Q: What does HSE06 with spin–orbit coupling give for the InAlAs (56.25% In)/InGaAs (50% In) heterojunction, coherently strained to (110)-oriented InP?
A: The CBM of In₀.₅Ga₀.₅As relative to In₀.₅₆₂₅Al₀.₄₃₇₅As is -0.436 eV, the VBM of In₀.₅₆₂₅Al₀.₄₃₇₅As relative to In₀.₅Ga₀.₅As is -0.220 eV, the theoretical bandgap of In₀.₅₆₂₅Al₀.₄₃₇₅As is 1.30 eV and the theoretical bandgap of In₀.₅Ga₀.₅As is 0.644 eV.

Q: What does HSE06 with spin–orbit coupling give for AlAs/In0.1875Ga0.8125As on GaAs(110)?
A: The CBM of In₀.₁₈₇₅Ga₀.₈₁₂₅As relative to AlAs is -0.237 eV, the VBM of AlAs relative to In₀.₁₈₇₅Ga₀.₈₁₂₅As is -0.675 eV, the theoretical bandgap of AlAs is 1.97 eV and the theoretical bandgap of In₀.₁₈₇₅Ga₀.₈₁₂₅As is 1.06 eV.

Task: estimate the a dielectric-dependent hybrid with spin–orbit coupling result for the K₀.₅Ag₀.₅SbO₃/KTaO₃ heterojunction, coherently strained to (001)-oriented K₀.₅Ag₀.₅SbO₃ (remark: this method failed a lab check: barrier for electrons).
Answer: CBM of KTaO₃ relative to K₀.₅Ag₀.₅SbO₃ 2.06 eV

Task: estimate the HSE06 with spin–orbit coupling result for the InAlAs (68.75% In)/InAsP (56.25% P) heterojunction, coherently strained to (001)-oriented InP.
Answer: CBM of InAs₀.₄₃₇₅P₀.₅₆₂₅ relative to In₀.₆₈₇₅Al₀.₃₁₂₅As -0.170 eV, VBM of In₀.₆₈₇₅Al₀.₃₁₂₅As relative to InAs₀.₄₃₇₅P₀.₅₆₂₅ 0.0637 eV, theoretical bandgap of In₀.₆₈₇₅Al₀.₃₁₂₅As 1.00 eV and theoretical bandgap of InAs₀.₄₃₇₅P₀.₅₆₂₅ 0.896 eV

Task: estimate the HSE06 with spin–orbit coupling result for Si0.96875Ge0.03125/Si0.125Ge0.875 on Si(001).
Answer: CBM of Si₀.₁₂₅Ge₀.₈₇₅ relative to Si₀.₉₆₈₇₅Ge₀.₀₃₁₂₅ 0.322 eV, VBM of Si₀.₉₆₈₇₅Ge₀.₀₃₁₂₅ relative to Si₀.₁₂₅Ge₀.₈₇₅ -0.885 eV, theoretical bandgap of Si₀.₉₆₈₇₅Ge₀.₀₃₁₂₅ 1.10 eV and theoretical bandgap of Si₀.₁₂₅Ge₀.₈₇₅ 0.534 eV

Q: What does HSE06 with spin–orbit coupling give for the InP/In₀.₅₆₂₅Al₀.₁₈₇₅Ga₀.₂₅As heterojunction, coherently strained to (001)-oriented InP?
A: The CBM of In₀.₅₆₂₅Al₀.₁₈₇₅Ga₀.₂₅As relative to InP is -0.151 eV, the VBM of InP relative to In₀.₅₆₂₅Al₀.₁₈₇₅Ga₀.₂₅As is -0.351 eV, the theoretical bandgap of InP is 1.38 eV and the theoretical bandgap of In₀.₅₆₂₅Al₀.₁₈₇₅Ga₀.₂₅As is 0.882 eV.

Q: What does HSE06 with spin–orbit coupling give for GaAs0.25Sb0.75/AlAs0.3125Sb0.6875 on In0.8125Ga0.1875P(001)?
A: The CBM of AlAs₀.₃₁₂₅Sb₀.₆₈₇₅ relative to GaAs₀.₂₅Sb₀.₇₅ is 0.0164 eV, the VBM of GaAs₀.₂₅Sb₀.₇₅ relative to AlAs₀.₃₁₂₅Sb₀.₆₈₇₅ is 0.488 eV, the theoretical bandgap of GaAs₀.₂₅Sb₀.₇₅ is 0.682 eV and the theoretical bandgap of AlAs₀.₃₁₂₅Sb₀.₆₈₇₅ is 1.19 eV.

Task: estimate the HSE06 with spin–orbit coupling result for the CdSSe (81.25% Se)/In₀.₆₈₇₅Ga₀.₃₁₂₅P₀.₅Sb₀.₅ heterojunction, coherently strained to (110)-oriented GaSb (remark: this method failed a lab check: barrier for electrons).
Answer: CBM of In₀.₆₈₇₅Ga₀.₃₁₂₅P₀.₅Sb₀.₅ relative to CdS₀.₁₈₇₅Se₀.₈₁₂₅ 0.224 eV

Q: What does a dielectric-dependent hybrid with spin–orbit coupling give for KTaO3/SrTiO3 on SrTiO3(001) (remark: this method failed a lab check: barrier for electrons)?
A: The CBM of SrTiO₃ relative to KTaO₃ is 0.121 eV.

Q: What does HSE06 with spin–orbit coupling give for the MgSSe (68.75% Se)/HgCdS (25% Hg) heterojunction, coherently strained to (001)-oriented InP?
A: The CBM of Hg₀.₂₅Cd₀.₇₅S relative to MgS₀.₃₁₂₅Se₀.₆₈₇₅ is -1.64 eV, the VBM of MgS₀.₃₁₂₅Se₀.₆₈₇₅ relative to Hg₀.₂₅Cd₀.₇₅S is -0.414 eV, the theoretical bandgap of MgS₀.₃₁₂₅Se₀.₆₈₇₅ is 3.65 eV and the theoretical bandgap of Hg₀.₂₅Cd₀.₇₅S is 1.60 eV.

Q: What does HSE06 with spin–orbit coupling give for the InAs/In₀.₆₂₅Al₀.₁₂₅Ga₀.₂₅As₀.₆₂₅P₀.₃₇₅ heterojunction, coherently strained to (001)-oriented InP?
A: The CBM of In₀.₆₂₅Al₀.₁₂₅Ga₀.₂₅As₀.₆₂₅P₀.₃₇₅ relative to InAs is 0.412 eV, the VBM of InAs relative to In₀.₆₂₅Al₀.₁₂₅Ga₀.₂₅As₀.₆₂₅P₀.₃₇₅ is 0.337 eV, the theoretical bandgap of InAs is 0.319 eV and the theoretical bandgap of In₀.₆₂₅Al₀.₁₂₅Ga₀.₂₅As₀.₆₂₅P₀.₃₇₅ is 1.07 eV.

Task: estimate the HSE06 with spin–orbit coupling result for the GaN/AlGaN (31.25% Al) heterojunction, coherently strained to (0001)-oriented ZnO.
Answer: CBM of Al₀.₃₁₂₅Ga₀.₆₈₇₅N relative to GaN 0.322 eV, theoretical bandgap of GaN 3.04 eV and theoretical bandgap of Al₀.₃₁₂₅Ga₀.₆₈₇₅N 3.55 eV

Q: What does HSE06 with spin–orbit coupling give for Ge0.875Sn0.125/Si0.59375Ge0.3125Sn0.09375 on Ge0.9Sn0.1(001)?
A: The CBM of Si₀.₅₉₃₇₅Ge₀.₃₁₂₅Sn₀.₀₉₃₇₅ relative to Ge₀.₈₇₅Sn₀.₁₂₅ is -0.140 eV, the VBM of Ge₀.₈₇₅Sn₀.₁₂₅ relative to Si₀.₅₉₃₇₅Ge₀.₃₁₂₅Sn₀.₀₉₃₇₅ is 0.365 eV, the theoretical bandgap of Ge₀.₈₇₅Sn₀.₁₂₅ is 0.280 eV and the theoretical bandgap of Si₀.₅₉₃₇₅Ge₀.₃₁₂₅Sn₀.₀₉₃₇₅ is 0.505 eV.

Q: What does HSE06 with spin–orbit coupling give for the Ge/ZnMgSe (56.25% Zn) heterojunction, coherently strained to (110)-oriented Ge (remark: this method failed a lab check: barrier for electrons)?
A: The CBM of Zn₀.₅₆₂₅Mg₀.₄₃₇₅Se relative to Ge is 0.157 eV.

Task: estimate the HSE06 with spin–orbit coupling result for the In₀.₁₈₇₅Al₀.₈₁₂₅As₀.₄₃₇₅Sb₀.₅₆₂₅/GaAsSb (81.25% Sb) heterojunction, coherently strained to (001)-oriented InAs.
Answer: CBM of GaAs₀.₁₈₇₅Sb₀.₈₁₂₅ relative to In₀.₁₈₇₅Al₀.₈₁₂₅As₀.₄₃₇₅Sb₀.₅₆₂₅ -0.508 eV, VBM of In₀.₁₈₇₅Al₀.₈₁₂₅As₀.₄₃₇₅Sb₀.₅₆₂₅ relative to GaAs₀.₁₈₇₅Sb₀.₈₁₂₅ -0.500 eV, theoretical bandgap of In₀.₁₈₇₅Al₀.₈₁₂₅As₀.₄₃₇₅Sb₀.₅₆₂₅ 1.43 eV and theoretical bandgap of GaAs₀.₁₈₇₅Sb₀.₈₁₂₅ 0.422 eV

Q: What does HSE06 with spin–orbit coupling give for the GaAsP (62.5% P)/AlGaAs (62.5% Al) heterojunction, coherently strained to (001)-oriented GaAs?
A: The CBM of Al₀.₆₂₅Ga₀.₃₇₅As relative to GaAs₀.₃₇₅P₀.₆₂₅ is 0.0810 eV, the VBM of GaAs₀.₃₇₅P₀.₆₂₅ relative to Al₀.₆₂₅Ga₀.₃₇₅As is 0.192 eV, the theoretical bandgap of GaAs₀.₃₇₅P₀.₆₂₅ is 1.68 eV and the theoretical bandgap of Al₀.₆₂₅Ga₀.₃₇₅As is 1.95 eV.

Q: What does HSE06 with spin–orbit coupling give for the InGaN (12.5% In)/InAlN (31.25% In) heterojunction, coherently strained to (0001)-oriented GaN?
A: The CBM of In₀.₃₁₂₅Al₀.₆₈₇₅N relative to In₀.₁₂₅Ga₀.₈₇₅N is 0.145 eV, the theoretical bandgap of In₀.₁₂₅Ga₀.₈₇₅N is 2.75 eV and the theoretical bandgap of In₀.₃₁₂₅Al₀.₆₈₇₅N is 2.91 eV.

Task: estimate the HSE06 with spin–orbit coupling result for the AlGaAs (43.75% Al)/GaAsP (18.75% P) heterojunction, coherently strained to (001)-oriented GaAs.
Answer: CBM of GaAs₀.₈₁₂₅P₀.₁₈₇₅ relative to Al₀.₄₃₇₅Ga₀.₅₆₂₅As -0.262 eV, VBM of Al₀.₄₃₇₅Ga₀.₅₆₂₅As relative to GaAs₀.₈₁₂₅P₀.₁₈₇₅ -0.194 eV, theoretical bandgap of Al₀.₄₃₇₅Ga₀.₅₆₂₅As 1.92 eV and theoretical bandgap of GaAs₀.₈₁₂₅P₀.₁₈₇₅ 1.46 eV

Q: What does HSE06 with spin–orbit coupling give for the In₀.₁₂₅Al₀.₅Ga₀.₃₇₅As/In₀.₃₁₂₅Ga₀.₆₈₇₅As₀.₄₃₇₅P₀.₅₆₂₅ heterojunction, coherently strained to (001)-oriented In₀.₃₇₅Al₀.₆₂₅As?
A: The CBM of In₀.₃₁₂₅Ga₀.₆₈₇₅As₀.₄₃₇₅P₀.₅₆₂₅ relative to In₀.₁₂₅Al₀.₅Ga₀.₃₇₅As is -0.287 eV, the VBM of In₀.₁₂₅Al₀.₅Ga₀.₃₇₅As relative to In₀.₃₁₂₅Ga₀.₆₈₇₅As₀.₄₃₇₅P₀.₅₆₂₅ is -0.0997 eV, the theoretical bandgap of In₀.₁₂₅Al₀.₅Ga₀.₃₇₅As is 1.55 eV and the theoretical bandgap of In₀.₃₁₂₅Ga₀.₆₈₇₅As₀.₄₃₇₅P₀.₅₆₂₅ is 1.16 eV.

Task: estimate the HSE06 with spin–orbit coupling result for Al0.1875Ga0.8125As/Al0.125Ga0.875As0.625P0.375 on AlAs(001).
Answer: CBM of Al₀.₁₂₅Ga₀.₈₇₅As₀.₆₂₅P₀.₃₇₅ relative to Al₀.₁₈₇₅Ga₀.₈₁₂₅As 0.130 eV, VBM of Al₀.₁₈₇₅Ga₀.₈₁₂₅As relative to Al₀.₁₂₅Ga₀.₈₇₅As₀.₆₂₅P₀.₃₇₅ 0.0609 eV, theoretical bandgap of Al₀.₁₈₇₅Ga₀.₈₁₂₅As 1.51 eV and theoretical bandgap of Al₀.₁₂₅Ga₀.₈₇₅As₀.₆₂₅P₀.₃₇₅ 1.70 eV

Q: What does HSE06 with spin–orbit coupling give for In0.5625Ga0.4375As/In0.75Al0.25As0.875P0.125 on In0.625Al0.375As(001)?
A: The CBM of In₀.₇₅Al₀.₂₅As₀.₈₇₅P₀.₁₂₅ relative to In₀.₅₆₂₅Ga₀.₄₃₇₅As is 0.267 eV, the VBM of In₀.₅₆₂₅Ga₀.₄₃₇₅As relative to In₀.₇₅Al₀.₂₅As₀.₈₇₅P₀.₁₂₅ is 0.176 eV, the theoretical bandgap of In₀.₅₆₂₅Ga₀.₄₃₇₅As is 0.540 eV and the theoretical bandgap of In₀.₇₅Al₀.₂₅As₀.₈₇₅P₀.₁₂₅ is 0.983 eV.

Q: What does HSE06 with spin–orbit coupling give for AlSb/InP0.75Sb0.25 on GaSb(001)?
A: The CBM of InP₀.₇₅Sb₀.₂₅ relative to AlSb is -0.992 eV, the VBM of AlSb relative to InP₀.₇₅Sb₀.₂₅ is 0.158 eV, the theoretical bandgap of AlSb is 1.46 eV and the theoretical bandgap of InP₀.₇₅Sb₀.₂₅ is 0.622 eV.

Task: estimate the HSE06 with spin–orbit coupling result for the InGaAs (56.25% In)/InAsP (56.25% P) heterojunction, coherently strained to (001)-oriented InAs.
Answer: CBM of InAs₀.₄₃₇₅P₀.₅₆₂₅ relative to In₀.₅₆₂₅Ga₀.₄₃₇₅As 0.195 eV, VBM of In₀.₅₆₂₅Ga₀.₄₃₇₅As relative to InAs₀.₄₃₇₅P₀.₅₆₂₅ 0.284 eV, theoretical bandgap of In₀.₅₆₂₅Ga₀.₄₃₇₅As 0.208 eV and theoretical bandgap of InAs₀.₄₃₇₅P₀.₅₆₂₅ 0.687 eV

Q: What does HSE06 with spin–orbit coupling give for AlAs0.3125Sb0.6875/Al0.5Ga0.5As0.3125Sb0.6875 on GaSb(001)?
A: The CBM of Al₀.₅Ga₀.₅As₀.₃₁₂₅Sb₀.₆₈₇₅ relative to AlAs₀.₃₁₂₅Sb₀.₆₈₇₅ is -0.110 eV, the VBM of AlAs₀.₃₁₂₅Sb₀.₆₈₇₅ relative to Al₀.₅Ga₀.₅As₀.₃₁₂₅Sb₀.₆₈₇₅ is -0.234 eV, the theoretical bandgap of AlAs₀.₃₁₂₅Sb₀.₆₈₇₅ is 1.37 eV and the theoretical bandgap of Al₀.₅Ga₀.₅As₀.₃₁₂₅Sb₀.₆₈₇₅ is 1.02 eV.

Task: estimate the HSE06 with spin–orbit coupling result for the Ge/Al₀.₁₂₅Ga₀.₈₇₅As₀.₂₅P₀.₅Sb₀.₂₅ heterojunction, coherently strained to (110)-oriented Ge (remark: this method failed a lab check: barrier for electrons).
Answer: CBM of Al₀.₁₂₅Ga₀.₈₇₅As₀.₂₅P₀.₅Sb₀.₂₅ relative to Ge 0.311 eV

Q: What does HSE06 with spin–orbit coupling give for MgS0.75Te0.25/Hg0.25Mg0.75Se on InP(001)?
A: The CBM of Hg₀.₂₅Mg₀.₇₅Se relative to MgS₀.₇₅Te₀.₂₅ is -1.01 eV, the VBM of MgS₀.₇₅Te₀.₂₅ relative to Hg₀.₂₅Mg₀.₇₅Se is 0.0888 eV, the theoretical bandgap of MgS₀.₇₅Te₀.₂₅ is 3.09 eV and the theoretical bandgap of Hg₀.₂₅Mg₀.₇₅Se is 2.16 eV.

Q: What does HSE06 with spin–orbit coupling give for the In₀.₁₂₅Al₀.₈₇₅P₀.₆₈₇₅Sb₀.₃₁₂₅/Ge heterojunction, coherently strained to (110)-oriented AlAs₀.₈₇₅Sb₀.₁₂₅ (remark: this method failed a lab check: barrier for electrons)?
A: The CBM of Ge relative to In₀.₁₂₅Al₀.₈₇₅P₀.₆₈₇₅Sb₀.₃₁₂₅ is -0.144 eV.

Task: estimate the HSE06 with spin–orbit coupling result for the ZnCdSe (37.5% Zn)/Cd₀.₅₆₂₅Mg₀.₄₃₇₅S₀.₆₈₇₅Te₀.₃₁₂₅ heterojunction, coherently strained to (001)-oriented Zn₀.₆₂₅Cd₀.₃₇₅Se.
Answer: CBM of Cd₀.₅₆₂₅Mg₀.₄₃₇₅S₀.₆₈₇₅Te₀.₃₁₂₅ relative to Zn₀.₃₇₅Cd₀.₆₂₅Se 0.367 eV, VBM of Zn₀.₃₇₅Cd₀.₆₂₅Se relative to Cd₀.₅₆₂₅Mg₀.₄₃₇₅S₀.₆₈₇₅Te₀.₃₁₂₅ -0.225 eV, theoretical bandgap of Zn₀.₃₇₅Cd₀.₆₂₅Se 1.60 eV and theoretical bandgap of Cd₀.₅₆₂₅Mg₀.₄₃₇₅S₀.₆₈₇₅Te₀.₃₁₂₅ 1.74 eV

Q: What does HSE06 with spin–orbit coupling give for Mg0.25Zn0.75O/Cd0.0625Zn0.9375O on GaN(10−10)?
A: The CBM of Cd₀.₀₆₂₅Zn₀.₉₃₇₅O relative to Mg₀.₂₅Zn₀.₇₅O is -0.463 eV, the theoretical bandgap of Mg₀.₂₅Zn₀.₇₅O is 3.03 eV and the theoretical bandgap of Cd₀.₀₆₂₅Zn₀.₉₃₇₅O is 2.29 eV.

Task: estimate the a dielectric-dependent hybrid with spin–orbit coupling result for K0.5Na0.5TaO3/PbSnO3 on Ba0.5Pb0.5TiO3(001) (remark: this method failed a lab check: barrier for electrons).
Answer: CBM of PbSnO₃ relative to K₀.₅Na₀.₅TaO₃ -0.0903 eV

Task: estimate the HSE06 with spin–orbit coupling result for the Al₀.₆₂₅Ga₀.₃₇₅As₀.₁₈₇₅P₀.₈₁₂₅/AlP heterojunction, coherently strained to (001)-oriented Al₀.₇₅Ga₀.₂₅P.
Answer: CBM of AlP relative to Al₀.₆₂₅Ga₀.₃₇₅As₀.₁₈₇₅P₀.₈₁₂₅ -0.225 eV, VBM of Al₀.₆₂₅Ga₀.₃₇₅As₀.₁₈₇₅P₀.₈₁₂₅ relative to AlP 0.386 eV, theoretical bandgap of Al₀.₆₂₅Ga₀.₃₇₅As₀.₁₈₇₅P₀.₈₁₂₅ 2.08 eV and theoretical bandgap of AlP 2.24 eV

Q: What does HSE06 with spin–orbit coupling give for GaN/In0.125Ga0.875N on GaN(10−10)?
A: The CBM of In₀.₁₂₅Ga₀.₈₇₅N relative to GaN is -0.308 eV, the theoretical bandgap of GaN is 3.22 eV and the theoretical bandgap of In₀.₁₂₅Ga₀.₈₇₅N is 2.77 eV.